Computed values

[ωB97M-V/SMD//B3LYP-D4] rupture of the Si–N linkage upon OH⁻ attack on Si(NH2)2F–NH2 (a molecular model of silicon nitride) in aqueous media, 3 extra explicit H2O, [etchant] = 1 M, associative pathway (remark: this method missed its lab check): ΔG(separated reactants → reactant complex) at 25 °C = 31.5 kJ mol⁻¹, Gibbs energy of activation for TS1 measured from the separated reactants (Si-O formation and H transfer, 25 °C) = 63.8 kJ mol⁻¹, Gibbs free energy of the first intermediate (adduct) relative to the separated reactants at 25 °C = 3.3 kJ mol⁻¹, G(TS2) − G(separated reactants) for H transfer at 25 °C = 11.4 kJ mol⁻¹, ΔG(separated reactants → adduct Int2) at 25 °C = -3.0 kJ mol⁻¹, Gibbs free energy change for forming the third intermediate (adduct) from the isolated reactants at 25 °C = -4.7 kJ mol⁻¹
[DD-RSH-CAM] sinoite (disilicon dinitride oxide), Zn at an interstitial site (Zn(i)): shortest Zn–N separation, defect charge +2 = 2.20 Å, shortest Zn–N separation, defect charge +1 = 2.44 Å, shortest Zn–O separation, defect charge 0 = 2.56 Å, shortest Zn–O separation, defect charge -2 = 2.54 Å, shortest Zn–Si separation, defect charge -4 = 2.54 Å
[rev-vdW-DF2] OH on the Mo/Si-terminated (110) surface of tetragonal MoSi2 (remark: this method missed its lab check): formation energy referenced to gas-phase H2O and H2 = -0.86 eV
[ωB97M-V//ωB97X-D3(BJ)] gas-phase dissociative ionization e⁻ + YMe2(OH) → YMe2 + OH⁺ + 2 e⁻ (remark: not checked against measurements): thermodynamic threshold energy at 0 K = 18.48 eV
[ωB97M-V//ωB97X-D3(BJ)] the gas-phase dissociation As(OEt)2⁺ → As(OEt) + OEt⁺ (rearranged) (remark: not checked against measurements): D(0 K) = 2.53 eV
[scalar-relativistic MP2] isolated system of one neutral argon atom and one neutral gold atom, lowest state found, E(AB) − E(A) − E(B) (remark: not checked against measurements): interaction potential at an internuclear distance of 1 Å = 150.6 eV, interaction potential at an internuclear distance of 1.1 Å = 96.92 eV, interaction potential at an internuclear distance of 1.2 Å = 63.35 eV, interaction potential at an internuclear distance of 1.3 Å = 41.66 eV, interaction potential at an internuclear distance of 1.4 Å = 27.39 eV, interaction potential at an internuclear distance of 1.5 Å = 17.95 eV
[r2SCAN+rVV10] GaN in the flat-layer P6_3/mmc-type hexagonal structure (planarity imposed), 8.33% of cation sites occupied by Y, film constrained in plane to the (0001) net of the wurtzite phase, equibiaxial strain +3%, alloy modeled by one Ga44Y4N48 SQS: average Bader charge of Ga = 1.69 e, average Bader charge of Y = 2.00 e, average Bader charge of N = -1.71 e
[r2SCAN with half a core hole] a-In–Ga–Zn–O with cation ratio In:Ga:Zn = 2:1:1, O atom (neighbours Ga at 1.82 Å (which has 4 O), In at 2.11 Å (5 O), In at 2.23 Å (6 O)), quenched structure 1, no defects, broadening of 1 eV, energy axis shifted so the ZnO peak matches experiment (remark: not checked against measurements; a learned potential made the glass): cross section at the 1st of 2 maxima in the O K-edge NEXAFS spectrum = 1.02 Mb, O K-edge XANES peak height (absolute cross section, 2nd of 2 peaks) = 1.09 Mb
[ωB97M-V//ωB97X-D3(BJ)] process e⁻ + Ta(SH) → Ta⁻ + SH (DEA, gas phase) (remark: not checked against measurements; a ground state's spin is unsure; an atom's spin-orbit lowering may be too small): thermodynamic threshold energy at 0 K = 3.41 eV
[r2SCAN+rVV10//rev-vdW-DF2] Mo(110) with adsorbed SiF2(CH3)2 (remark: the same calculation in rev-vdW-DF2 missed its lab check on binding energies): adsorption free energy in the harmonic approximation at 200 °C and 10 Pa = 0.58 eV, adsorption free energy in the harmonic approximation at 300 °C and 10 Pa = 0.81 eV, adsorption free energy in the harmonic approximation at 400 °C and 10 Pa = 1.04 eV
[RPBE on r2SCAN geometries] copper in Fm-3m, Te substituting for Cu at an extrinsic stacking fault (ESF) on (111) (remark: not checked against measurements): segregation energy at the site closest to the fault plane (negative = bound) = -0.130 eV
[ωB97M(2)//PBE0-D3(BJ)] the gas-phase reaction Zr(N(CH3)2)4 → Zr(CH3NCH2)(N(CH3)2)2 + HN(CH3)2 (remark: the same calculation in ωB97M-V missed its lab check on main-group barriers; the saddle lies below the separated products): single-step activation enthalpy at 298 K = 149.2 kJ mol⁻¹
[B2GP-PLYP-D3(BJ)//ωB97X-D3(BJ)] electron-induced heterolytic cleavage GaHFCl → GaHF⁺ + Cl⁻ in the gas phase (remark: not checked against measurements): thermodynamic threshold energy at 0 K = 8.72 eV
[HSE06 on r2SCAN geometries] amorphous In-Ga-Zn oxide (In:Ga:Zn = 1:1:4), O atom (bonded to 1 Ga and 3 Zn; 3.18 Å from the defect) at an O vacancy holding one H (charge -1; as H on metal; the missing O was bonded to 1 In and 3 Zn; nearest metals Ga at 1.5 Å, In at 1.8 Å, Zn at 2.5 Å, Zn at 2.6 Å and Zn at 3.3 Å) (remark: such values missed their lab check; a learned potential made the glass; metals trap two of the electrons, and in HSE06 such forms are almost never as stable as charge +1): ¹⁷O quadrupolar coupling constant C_Q = -2.68 MHz
[optB88-vdW//rev-vdW-DF2] CH3CH2C* dissociation into CH3CHC* and H* on the Si-terminated C49-TiSi2(021) surface (a < c < b) (remark: not checked against measurements): surface reaction energy ΔE, each adsorbate in its own cell = 0.33 eV
[HSE06-D3(BJ)//r2SCAN+rVV10] methylated a-SiO2 (SiOCH model) with 2.8 Si-CH3 and 1.4 OH per nm², reaction O-H* + SiH3(NiPr2) → O-SiH2(NiPr2)* + H2 (SiH3(NiPr2) = (diisopropylamino)silane), simulation cell cross-section 1.45 nm² (remark: not checked against measurements; one patch of a glass that a learned potential made; the slab may have a lower form): adsorbed-product state energy with respect to the isolated reactants = -1.69 eV, reaction energy between isolated reactants and isolated products = -1.62 eV, energy cost of desorbing the volatile by-product = 0.07 eV
[PBE0-D3(BJ)/SMD//B3LYP-D4] aqueous reaction H3PO4 + [Ga(OH)3(NH2)]⁻ → NH3 + [P(O)(OH)2(OGa(OH)3)]⁻, 1 M undissociated species in pure water, implicit solvent only (remark: checked against only a few measurements): ΔG_rxn at 25 °C = -106.7 kJ mol⁻¹
[r2SCAN with semicore states] a-InGaZnO4 (low density, 5.24 g/cc), In atom (bonded to 5 O at 2.01 to 2.21 Å), defect-free quenched configuration #2 (remark: such values missed their lab check, which had only other elements; a learned potential made the glass): indium-115 quadrupolar coupling C_Q = -375 MHz
[transition-state theory on r2SCAN+rVV10] a-HfO2 slab with 6.7 surface OH per nm², HfCl4 adsorbed on a full inhibitor layer of bis(dimethylamino)dimethylsilane (bound by SiMe2(NMe2)2 + H* → SiC4H12N* + C2H7N; 1.7 per nm²), surface cell area 1.19 nm², p = 10 Pa (remark: not checked against measurements; one patch of a glass that a learned potential made; with estimated vibrations): log₁₀ of the equilibrium fractional surface coverage of the undissociated molecule at 250 °C, reactions excluded = 0.0
[r2SCAN+rVV10] Zr-substituted perovskite BaTiO3 (1 Zr on Ti sites per 8 formula units), R3m phase, no external stress, a ≤ b ≤ c in pseudocubic notation (remark: this method missed its lab check; the cell is polar, so this may be a frozen ferroelectric's response): soft TO mode frequency for E ∥ a = 171 1/cm, soft-mode wavenumber along b = 171 1/cm, soft-mode frequency (E ∥ c) = 171 1/cm, Δε_soft/ε_ion along a = 0.18, fraction of the b-axis ionic permittivity due to the soft mode = 0.18, relative contribution of the soft mode to the lattice dielectric constant along c = 0.18
[rev-vdW-DF2] SiClI adsorbed on the Ni/Si-terminated NiSi(111) surface (remark: the surface itself rearranges; a bond is so stretched that an adsorbate may be little more than its pieces; some starts fell apart, so it may be short-lived): minimum bond length from adsorbed-species silicon to surface nickel = 2.25 Å, shortest adsorbate-surface Si-Si bond length = 2.36 Å, minimum bond length from adsorbed-species iodine to surface silicon = 2.53 Å, length of the Cl–Si bond in the adsorbed state = 2.09 Å
[LAK on r2SCAN geometries] amorphous In-Zn-O with In:Zn = 1:5, O atom (bonded to 4 Zn; 2.76 Å from the defect) at an O vacancy holding one H (charge +1; as H on metal; the missing O was bonded to 1 In and 4 Zn; nearest metals Zn at 1.8 Å, Zn at 2.2 Å, In at 2.2 Å, Zn at 2.6 Å and Zn at 2.7 Å) (remark: such values missed their lab check; a learned potential made the glass): ¹⁷O quadrupolar coupling constant C_Q = 1.88 MHz
[r2SCAN-D4//ωB97X-D3(BJ)] gas-phase dissociative electron attachment e⁻ + InMe(OMe) → InMe⁻ + OCH3 (remark: not checked against measurements): thermodynamic threshold energy at 0 K = 1.60 eV
[transition-state theory on r2SCAN+rVV10] amorphous Al2O3 with 7.2 OH per nm², reaction O-H* + MoOCl4 → O-MoOCl3* + HCl at a full inhibitor layer of butylphosphonic acid (bound by BuPO3H2 + OH* → PC4H10O3* + H2O; 5.4 per nm²), 1.11 nm² cell, gas at 10 Pa (remark: not checked against measurements; from a constrained structure, not a true saddle; one patch of a glass that a learned potential made; the final products' energy is unknown; the reference layer relaxed to a lower form; the slab has a lower form; with estimated vibrations): log10(net TOF / s⁻¹) at 250 °C, without competing reactions = -82.3, log10(net TOF / s⁻¹) at 400 °C, without competing reactions = -64.1, log10(net TOF / s⁻¹) at 550 °C, without competing reactions = -52.4
[B3LYP-D4/C-PCM with no outer waters] [RuF3(H2O)3]⁺(aq), octahedral, S = 1: minimum bond length r_min(Ru–F) = 1.869 Å, longest Ru–F bond = 1.913 Å, d_min(Ru–OH2) = 2.027 Å, longest Ru–O(H2O) bond = 2.063 Å
[r2SCAN+rVV10] CoCl2(10-14), top Co atom (originally bonded to 5 Cl) carrying 2 CO, 1.49 nm^2 surface supercell (remark: another spin state is close in energy): q_Bader(Co) = 1.03 e, sum of the Bader charges of the ligands = 0.00 e, outward shift of the Co atom = 1.55 Å, smallest bond length linking the cobalt atom to the surface = 2.24 Å, no. of Co-surface bonds left = 3
[harmonic transition-state theory on RPBE//rev-vdW-DF2] reaction AlH2(Cp)* → AlH2* + (Cp)* on Al/Ir-terminated IrAl(110) (remark: the barrier may be far too high, as the path may not begin at the reactant's lowest pose): log10 γ at 300 °C, γ = reaction probability per gas-surface collision = -0.1
[LAK on r2SCAN geometries] am-Ga2O3, O vacancy (charge +1) (remark: not checked against measurements; a learned potential made the glass; such forms are almost never the stable ones; some sites may ionize in a larger cell; some sites aren't minima in HSE06): average overall EPR linewidth (standard deviation) from In, Ga and H hyperfine interactions for 35 sites = 113.4 mT, minimum standard deviation of the full EPR spectrum due to In, Ga and H hyperfine coupling among 35 sites = 53.6 mT, greatest overall electron spin resonance rms line width due to In, Ga and H hyperfine structure among 35 sites = 218.8 mT, 1σ spread over 35 sites in the rms width of the full EPR spectrum due to In, Ga and H hyperfine splittings = 40.2 mT
[DFT (r2SCAN)] amorphous Ga-Zn-O with Ga:Zn = 5:1, Ga atom (bonded to 5 O; 3.20 Å from the defect) at interstitial H (charge -1; as H on metal; nearest metals Zn at 1.7 Å, Ga at 1.7 Å, Zn at 3.1 Å, Ga at 3.2 Å and Zn at 3.2 Å) (remark: such values missed their lab check; a learned potential made the glass; usually not the lowest form at this charge; includes a lasting rearrangement of the glass): ⁷¹Ga quadrupole coupling constant (C_Q) = 13.4 MHz, EFG asymmetry parameter η = 0.68
[ωB97M-V//ωB97X-D3(BJ)] gas-phase dissociation RhMe2⁻ → RhMe + CH3⁻ (remark: not checked against measurements; a ground state's spin is unsure): D(0 K) = 3.10 eV
[DFT (LDA)] anatase-phase TiO2 in which 1 Be and 2 Ta replace Ti atoms in a cell of 8 formula units, lowest-energy configuration found, zero stress, space group P1, axes of the ideal anatase cell with a ≤ b (remark: not checked against measurements): unit-cell edge length a = 3.729 Å, unit cell parameter b = 3.774 Å, cell length c = 9.624 Å, unit-cell volume per formula unit (V/Z) = 33.86 Å3, maximum deviation of the cell angles from 90° = 1.0 °
[optB88-vdW//PBE0-D3(BJ)] gas-phase reaction Sc(N(CH3)2)3 → Sc(N(CH3)2)2(CH3N) + CH3 (remark: not checked against measurements): 298 K enthalpy of reaction = 322.0 kJ mol⁻¹